Calculated properties

compound; space group; system; method; result
InNi6Si; No. 123; (111) face; r2SCAN; surface energy 1.95 J/m²
CoMn2Sn3; No. 65; -; r2SCAN; volume 19.4 Å³ per atom
Ga2SnTe; No. 122; -; G0W0 from r2SCAN (with r2SCAN's spin-orbit coupling added); "calculated least direct gap by G0W0 with spin-orbit coupling 0.36 eV; calculated excess of the least direct gap over the band gap by G0W0 with spin-orbit coupling 0.00 eV"
Hf3As; C2/c; -; r2SCAN; bulk modulus 138 GPa